According to HISS, a chromium dopant on a gallium site in beta-Ga₂O₃ (space group No. 12) (Ga site surrounded by 4 O atoms averaging 1.84 Å away, m_tot(q = +2) = 1 μB, m_tot(q = +1) = 2 μB, q = +1 not in its ground-state configuration) (remark: such values missed their lab check) has a relaxation energy (charge +2, from the geometry of charge +1) of 1.28 eV, a Huang Rhys factor (charge +2, from the geometry of charge +1) of 24, an effective phonon energy (charge +2, along the +2/+1 configuration coordinate) of 48 meV, a relaxation energy (charge +1, from the geometry of charge +2) of 1.36 eV, a Huang Rhys factor (charge +1, from the geometry of charge +2) of 26 and an effective phonon energy (charge +1, along the +2/+1 configuration coordinate) of 48 meV.
According to HISS, a native silicon interstitial in beta-Si₃N₄ (total spin moment of 1 μB in the -1 charge state and 0 μB in the -2 charge state) (remark: such values missed their lab check) has a relaxation energy (charge -1, from the geometry of charge -2) of 1.77 eV, a Huang Rhys factor (charge -1, from the geometry of charge -2) of 44, an effective phonon energy (charge -1, along the -1/-2 configuration coordinate) of 37 meV, a relaxation energy (charge -2, from the geometry of charge -1) of 0.88 eV, a Huang Rhys factor (charge -2, from the geometry of charge -1) of 22 and an effective phonon energy (charge -2, along the -1/-2 configuration coordinate) of 34 meV.
According to HSE06, a rhenium dopant on a hafnium site in baddeleyite-type HfO₂ (total spin moment of 2 μB in the -1 charge state and 3 μB in the -2 charge state) (remark: a lower electronic state was found; one charge is never the lowest (negative U); the spin is unsure; such values missed their lab check) has a relaxation energy (charge -1, from the geometry of charge -2) of 2.38 eV.
According to DD-r2SCAN, an yttrium dopant on a hafnium site in ordered Hf₀.₅Zr₀.₅O₂ (space group No. 7) (total magnetic moment 2 μB for q = +1 and 1 μB for q = 0, metastable configuration at q = 0) (remark: the same atoms are lower as another defect; from an extrapolated curve; such values missed their lab check) has a relaxation energy (charge +1, from the geometry of charge 0) of 1.12 eV and a Huang Rhys factor (charge +1, from the geometry of charge 0) of 35.
At the HSE06 level, As on Si's site next to a vacancy of O in α-quartz SiO2 (space group P3221) (net spin 0 μB at charge +1 and 1 μB at charge 0, in a metastable form at charge 0) (remark: such values missed their lab check) shows a relaxation energy (charge +1, from the geometry of charge 0) of 2.93 eV.
At the HISS level, magnesium on a lattice site in Si (total spin moment of 1 μB in the -1 charge state and 0 μB in the -2 charge state) (remark: such values missed their lab check) shows a relaxation energy (charge -1, from the geometry of charge -2) of 0.19 eV, a Huang Rhys factor (charge -1, from the geometry of charge -2) of 6.5, an effective phonon energy (charge -1, along the -1/-2 configuration coordinate) of 28 meV, a relaxation energy (charge -2, from the geometry of charge -1) of 0.20 eV, a Huang Rhys factor (charge -2, from the geometry of charge -1) of 6.1 and an effective phonon energy (charge -2, along the -1/-2 configuration coordinate) of 32 meV.
At the DD-r2SCAN level, an oxygen interstitial in GaN (total spin moment of 1 μB in the +1 charge state and 0 μB in the 0 charge state) (remark: the same atoms are lower as another defect; such values missed their lab check) shows a relaxation energy (charge +1, from the geometry of charge 0) of 1.32 eV, a Huang Rhys factor (charge +1, from the geometry of charge 0) of 41, an effective phonon energy (charge +1, along the +1/0 configuration coordinate) of 30 meV, a relaxation energy (charge 0, from the geometry of charge +1) of 0.96 eV, a Huang Rhys factor (charge 0, from the geometry of charge +1) of 25 and an effective phonon energy (charge 0, along the +1/0 configuration coordinate) of 35 meV.
According to HSE06, a missing gallium atom in GaAs (total spin moment of 1 μB in the -2 charge state and 0 μB in the -3 charge state) (remark: from an extrapolated curve; such values missed their lab check) has a relaxation energy (charge -2, from the geometry of charge -3) of 0.15 eV and a Huang Rhys factor (charge -2, from the geometry of charge -3) of 13.
At the DD-r2SCAN level, a complex of a zinc dopant on a gallium site and an oxygen dopant on a phosphorus site in GaP (total spin moment of 0 μB in the 0 charge state and 1 μB in the -1 charge state) (remark: one charge is never the lowest (negative U); such values missed their lab check) shows a relaxation energy (charge 0, from the geometry of charge -1) of 0.74 eV and a relaxation energy (charge -1, from the geometry of charge 0) of 0.17 eV.
At the r2SCAN level, a vacancy of In next to a vacancy of O in InGaZnO4 (space group P2/m) (with its cations ordered, on the In site with 6 O neighbours at a mean 2.19 Å and the O site with 3 In + 1 Zn neighbours at a mean 2.12 Å, net spin 1 μB at charge 0 and 0 μB at charge -1) (remark: from an extrapolated curve; such values missed their lab check) shows a relaxation energy (charge 0, from the geometry of charge -1) of 0.47 eV and a Huang Rhys factor (charge 0, from the geometry of charge -1) of 12.
At the HSE06 level, a carbon dopant on a nitrogen site in AlN (total spin moment of 2 μB in the +1 charge state and 1 μB in the 0 charge state) (remark: such values missed their lab check) shows a relaxation energy (charge +1, from the geometry of charge 0) of 0.71 eV, a Huang Rhys factor (charge +1, from the geometry of charge 0) of 12, an effective phonon energy (charge +1, along the +1/0 configuration coordinate) of 49 meV, a relaxation energy (charge 0, from the geometry of charge +1) of 0.82 eV, a Huang Rhys factor (charge 0, from the geometry of charge +1) of 13 and an effective phonon energy (charge 0, along the +1/0 configuration coordinate) of 56 meV.
At the DD-r2SCAN level, a complex of a missing silicon atom and an oxygen dopant on a carbon site in 4H-SiC (hk pair with h on the C sublattice and k on the Si sublattice, net magnetic moment 1 μB when the charge is +1 and 2 μB when it is 0) (remark: may be a broken-symmetry spin state; such values missed their lab check) shows a relaxation energy (charge +1, from the geometry of charge 0) of 0.29 eV, a Huang Rhys factor (charge +1, from the geometry of charge 0) of 4.2, an effective phonon energy (charge +1, along the +1/0 configuration coordinate) of 58 meV, a relaxation energy (charge 0, from the geometry of charge +1) of 0.27 eV, a Huang Rhys factor (charge 0, from the geometry of charge +1) of 4.0 and an effective phonon energy (charge 0, along the +1/0 configuration coordinate) of 56 meV.
According to HISS, Pd on Al's site in α-Al2O3 (space group R-3c) (net spin 1 μB at charge 0 and 2 μB at charge -1) (remark: such values missed their lab check) has a relaxation energy (charge 0, from the geometry of charge -1) of 1.50 eV, a Huang Rhys factor (charge 0, from the geometry of charge -1) of 22, an effective phonon energy (charge 0, along the 0/-1 configuration coordinate) of 60 meV, a relaxation energy (charge -1, from the geometry of charge 0) of 1.63 eV, a Huang Rhys factor (charge -1, from the geometry of charge 0) of 25 and an effective phonon energy (charge -1, along the 0/-1 configuration coordinate) of 58 meV.
At the DD-r2SCAN level, a calcium dopant on a zirconium site in monoclinic ZrO₂ (space group No. 14) (total spin moment of 1 μB in the -1 charge state and 0 μB in the -2 charge state) (remark: one charge is never the lowest (negative U); from an extrapolated curve; such values missed their lab check) shows a relaxation energy (charge -1, from the geometry of charge -2) of 1.22 eV and a Huang Rhys factor (charge -1, from the geometry of charge -2) of 29.
According to r2SCAN, a missing oxygen atom in A-La₂O₃ (O site surrounded by 4 La atoms averaging 2.39 Å away, m_tot(q = -1) = 1 μB, m_tot(q = -2) = 2 μB, q = -1 not in its ground-state configuration) (remark: one charge is never the lowest (negative U); the spin is unsure; such values missed their lab check) has a relaxation energy (charge -1, from the geometry of charge -2) of 0.77 eV, a Huang Rhys factor (charge -1, from the geometry of charge -2) of 24, an effective phonon energy (charge -1, along the -1/-2 configuration coordinate) of 24 meV and an effective phonon energy (charge -2, along the -1/-2 configuration coordinate) of 22 meV.
According to DD-r2SCAN, a complex of a lattice vacancy and bismuth on a lattice site in Ge (total spin moment of 2 μB in the -1 charge state and 1 μB in the -2 charge state) (remark: the spin is unsure; depends on the cell's size; such values missed their lab check) has a relaxation energy (charge -1, from the geometry of charge -2) of 0.03 eV, a Huang Rhys factor (charge -1, from the geometry of charge -2) of 2.4, an effective phonon energy (charge -1, along the -1/-2 configuration coordinate) of 12 meV, a relaxation energy (charge -2, from the geometry of charge -1) of 0.04 eV, a Huang Rhys factor (charge -2, from the geometry of charge -1) of 2.7 and an effective phonon energy (charge -2, along the -1/-2 configuration coordinate) of 14 meV.
According to HSE06, a nickel dopant on an indium site in cubic In₂O₃ (6-coordinate In site, mean In–O bond length 2.18 Å, spin-only moments 0 μB (charge +1) and 1 μB (charge 0)) (remark: a lower electronic state was found; such values missed their lab check) has a relaxation energy (charge +1, from the geometry of charge 0) of 1.05 eV, a Huang Rhys factor (charge +1, from the geometry of charge 0) of 23, an effective phonon energy (charge +1, along the +1/0 configuration coordinate) of 42 meV, a relaxation energy (charge 0, from the geometry of charge +1) of 1.07 eV, a Huang Rhys factor (charge 0, from the geometry of charge +1) of 28 and an effective phonon energy (charge 0, along the +1/0 configuration coordinate) of 35 meV.
According to r2SCAN, a rhodium dopant on a zinc site in ZnO (total spin moment of 2 μB in the +1 charge state and 3 μB in the 0 charge state) (remark: from an extrapolated curve; such values missed their lab check) has a relaxation energy (charge +1, from the geometry of charge 0) of 1.02 eV and a relaxation energy (charge 0, from the geometry of charge +1) of 1.79 eV.
According to r2SCAN+rVV10 with HSE06 band edges, a titanium dopant on a gallium site in GaSb (remark: an unsure finite-size correction; unreliable, as a larger cell changes the relaxation energy greatly; this method missed its lab check on levels) has a relaxation energy (hole capture at charge -1) of 0.05 eV.
At the HSE06 level, a selenium dopant on a silicon site in zinc blende Si₀.₅Ge₀.₅ (ordered-alloy cell, N↑ − N↓ equivalent to 0 μB with defect charge +2 and 1 μB with defect charge +1) (remark: such values missed their lab check) shows a relaxation energy (charge +2, from the geometry of charge +1) of 0.03 eV, a Huang Rhys factor (charge +2, from the geometry of charge +1) of 1.2, an effective phonon energy (charge +2, along the +2/+1 configuration coordinate) of 26 meV, a relaxation energy (charge +1, from the geometry of charge +2) of 0.03 eV, a Huang Rhys factor (charge +1, from the geometry of charge +2) of 1.2 and an effective phonon energy (charge +1, along the +2/+1 configuration coordinate) of 27 meV.